GaInLa2O6 (R3) was studied in GGA-PBEsol, where its E_form equals -2.51 eV atom⁻¹.

Within GGA-PBE, Ni7La2 (R-3m) ((0001)-plane biaxial strain: -1%) is found to have a N(E) within ~0.4 eV of EF of 0.927 states/eV per atom.

Pt2IrNiSi4 (Pm) (+1.5% uniaxial strain along [001]) was studied in GGA-PBE, where its longest center-to-vertex distance in the Ni coordination polyhedron equals 2.938 Å and its average transverse strain equals -0.486 %.

Y3Al2 (P42/mnm) was studied in GGA-PBE, where its V/N equals 25.9 A^3/atom.

Within revPBE, half-Heusler MnIrSb (under uniaxial strain of +2.4% in the [001] direction, other dimensions fixed) is found to have a magnetic moment per atom of 1.04 Bohr magnetons per atom. In experiments on unstrained MnIrSb (C1_b half-Heusler, F-43m), the saturation moment per atom is 1.27 μB.

Within GGA-PBE, In2PAs (P-4m2) ((001)-plane biaxial strain: -3%) is found to have an out-of-plane strain ε⊥ for the (001) orientation of 3.129 %.

Mn3GaN (Pm-3m) was studied in HSE06 hybrid DFT, where its largest single-site spin moment (m_max) equals 3.174 μ_B. Measurements on it find an ordered moment of 2.34 μB (cubic, for Mn, 4.2 K).

AlGa2N2Sb (P3m1) was studied in DFT-LDA, where its V/N equals 15.5 A^3/atom.